Computed values

monoclinic CuZnS2O8 (P21/c) / r2SCAN+U / energy above hull: 0.0 meV/atom / density: 3.87 g/cm³
monoclinic Tl3CeI7 (thallium cerium iodide) (Cm) / r2SCAN+rVV10 / nearest neighbours (Ce–I): 3.01 Å / nearest neighbours (Tl–I): 3.34 Å
monoclinic URb2I2Br4 (C2/m) / r2SCAN+U / electrons per atom (filled shells, Rb 4p): 6.0 / band centre from the valence band top (filled shells, Rb 4p): -10.14 eV / electrons per atom (filled shells, U 6d): 2.3 / electrons per atom (filled shells, U 5f): 2.8 / band centre from the valence band top (filled shells, U 5f): -0.71 eV / electrons per atom (filled shells, I 5p): 5.4
V2OF5 (P1) / r2SCAN+U shifted to the HSE06 gap / refractive index at long wavelengths: 1.82 / electronic permittivity: 3.32 / refractive index at 589 nm: 1.93 / birefringence at long wavelengths: 0.355 / birefringence at 589 nm: 0.476 / Abbe number: 7.8
BaRhSb (P21/c) / HSE06 / theoretical band gap: 0.0 eV
tetragonal Ba-Ag-Ga-Al compound BaAgGa2Al (I-4m2) / r2SCAN / reflectance (450 nm): 56 % / reflectance (550 nm): 57 % / reflectance (633 nm): 50 % / reflectance (650 nm): 49 %
Pt15CuZn4 (P4/mmm) / r2SCAN / formation energy: -0.3 eV per atom
Ba2InAlO5 (Imma) / r2SCAN / energy above hull: 0.0 meV/atom / cohesive energy: 5.50 eV/atom / density: 5.98 g/cm³
tetragonal Rb6Mn2CrCl12 (rubidium manganese chromium chloride) (I4/mmm) / r2SCAN+U+rVV10 / states at the Fermi level: 0.036 per eV per atom
tetragonal Sr-Mg-Ga compound Sr3MgGa2 (P4/mmm) / r2SCAN (remark: metallic, and in good metals electrons carry most of the heat) / bulk over shear modulus: 1.48 / longitudinal sound speed: 3.77 km/s / transverse sound speed: 2.25 km/s / mean sound speed: 2.49 km/s / Debye temperature: 235 K / minimum lattice thermal conductivity: 0.46 W/(m K)
trigonal Ba2SrAs2 (barium strontium arsenide) (P-3m1) / r2SCAN+rVV10 shifted to the HSE06 gap / theoretical onset above band gap: 0.42 eV / onset of direct absorption at 10 per μm: 1.84 eV / direct absorption at 589 nm: 15 per μm / efficiency of an ideal solar cell 0.5 μm thick by direct absorption: 19.9 %
hexagonal Zr-Rh-Al compound Zr6RhAl2 (P-62m) / r2SCAN / bulk modulus: 111 GPa
monoclinic MgNa4Ge2S6 (C2) / r2SCAN / formation energy: -1.1 eV per atom
Hg3MnS4 (Pmn21) / r2SCAN+rVV10 / Curie Weiss temperature: -75 K
half-Heusler BiCoZr / HSE06 / theoretical band gap: 1.3 eV
K3RhF6 (C2/m) / r2SCAN / hole mass (along b): 36 m_e / hole mass (at 4° from a): 40 m_e